Ga<sub>2</sub>PAs [R3m, No. 160], neutral antisite Ga on the P sublattice (site 1 of 2), 32 atoms per supercell, pure elements as reference by MACE-MPA-0 (machine-learned potential) → energy of formation 1.47 eV
matlockite-type BaFCl, neutral Ba vacancy, supercell of 24 atoms by PBE → net spin magnetic moment per cell 2 μ_B, largest atomic spin magnetic moment 0.142 μ_B
BaMn<sub>2</sub>P<sub>2</sub> (barium manganese phosphide) [I4/mmm, No. 139] by r²SCAN → net magnetic moment μ 0.67 μB/atom
intermetallic VCoCuAl [P4mm, No. 99], (110) face, 7.8 Å slab by PBE → WF 4.59 eV
corundum-type In2O3 [R-3c], (0001) surface, 4.9 Å film by r2SCAN+rVV10 → EA 4.23 eV; vs experiment: In2O3 (Ia-3): electron affinity 4.5 eV
YRu<sub>2</sub>Si<sub>2</sub> (yttrium ruthenium silicide) [I4/mmm, No. 139], substitutional Ca impurity at the Y site, substituted fraction x = 1/5 by SevenNet-0 (machine-learned potential) → substitution energy 0.80 eV
LiSiNO [Pca21], Ag substituting for Li, 1 in 8 by PBEsol → unit cell dimension a 5.235 Å, cell parameter along the b axis 6.479 Å, unit-cell parameter c 4.783 Å, doped-site bond distance d<sub>avg</sub>, averaged over the 3 nearest neighbours 2.240 Å, lattice volume change on a per-atom basis 3.223 %
PtS2Se4Sn2Te2Zr, two-dimensional crystal by optB88-vdW (remark: doubtful) → EA 4.97 eV
In<sub>2</sub>SbBi [P4mm, No. 99], neutral antisite In on the Sb sublattice, supercell of 32 atoms by PBE+D3(BJ) → density of electronic states g(E) within roughly 0.4 eV on either side of the Fermi level 0.366 states/eV per atom
Sn2S3Te [P3m1], Bi substituting for Te, 1 in 4 by optB88-vdW → density of electronic states g(E) within roughly 0.4 eV on either side of the Fermi level 0.275 states/eV per atom
GaN (gallium nitride), (10-10) face, 5.5 Å slab by SevenNet-l3i5 (machine-learned potential) → γ<sub>surf</sub> 1.40 J m-2
HfZrO<sub>4</sub> (hafnium zirconium oxide) [P2<sub>1</sub>, No. 4], (001) face, 15.9 Å slab by PBE (remark: doubtful: the cells may differ in a second way, such as a distortion that only some of them made, so their differences needn't come from the stated change) → γ<sub>surf</sub> 2.25 J m-2
SnSiO<sub>4</sub> [C222<sub>1</sub>, No. 20], (110) face, 5.3 Å slab by SevenNet-0 (machine-learned potential) → γ<sub>surf</sub> 0.37 J m-2
InGa<sub>5</sub>As<sub>6</sub> (indium gallium arsenide) [P3m1, No. 156] by LDA → theoretical VBM–CBM gap 0.00 eV
rock salt InP, neutral antisite In on the P sublattice, supercell of 32 atoms by PBEsol → mean outward relaxation of the nearest neighbours around the defect 0.175 Å, maximum host-atom displacement 0.175 Å
Y<sub>2</sub>ScInN<sub>4</sub> (yttrium scandium indium nitride) [C2/m, No. 12], neutral interstitial Cu, supercell of 32 atoms by PBEsol → maximum host-atom displacement 0.533 Å
Hf<sub>3</sub>SnSe<sub>3</sub>S<sub>5</sub> [Cm, No. 8] by PBE → density of electronic states g(E) within roughly 0.4 eV on either side of the Fermi level 0.136 states/eV per atom
Hf<sub>3</sub>Zr<sub>2</sub>TiN<sub>6</sub> (hafnium zirconium titanium nitride) [C2/m, No. 12] by MACE-MPA-0 (machine-learned potential) → VRH shear modulus G 133.0 GPa, E<sub>Hill</sub> 342.6 GPa, Poisson's ratio (Hill) 0.288, polycrystalline longitudinal elastic wave velocity v<sub>l</sub> 6.637 km s⁻¹, shear sound speed (polycrystalline) 3.619 km s⁻¹, Debye temperature Θ<sub>D</sub> from the average sound velocity 531.1 K
Hf<sub>2</sub>AsO<sub>2</sub>Cl [P2<sub>1</sub>, No. 4] by MACE-MPA-0+D3(BJ) (machine-learned potential) → ΔH<sub>f</sub> -2.36 eV atom⁻¹
CuPt-ordered InGaP2 [R3m], Pb substituting for In, 1 in 7 by PBE+D3(BJ) (remark: doubtful) → net spin magnetic moment per cell 0.359 μ_B, largest atomic spin magnetic moment 0.039 μ_B
WTe<sub>2</sub> (tungsten telluride), substitutional Se impurity at the Te site in a sheet, substituted fraction x = 1/24 by PBEsol → EA 3.52 eV
Ga<sub>3</sub>AlP<sub>4</sub> (gallium aluminum phosphide) [P-4m2, No. 115], substitutional Si impurity at the P site (next to 4 Ga), substituted fraction x = 1/16 by r2SCAN+D3(BJ) → theoretical largest eigenvalue gap in the neighborhood of the Fermi level 1.463 eV, theoretical ε(lowest unoccupied) − ε(highest occupied) 0.000 eV
RuFe2Ni [P4/mmm], (110) surface, 4.2 Å film by LDA (VWN) (remark: doubtful: it includes the strain energy of another functional's geometry) → γ<sub>surf</sub> 2.58 J m-2
MnBi<sub>2</sub>Te<sub>4</sub> (manganese bismuth telluride), 2D slab by HSE06 → E<sub>vac</sub> − E<sub>VBM</sub> 5.29 eV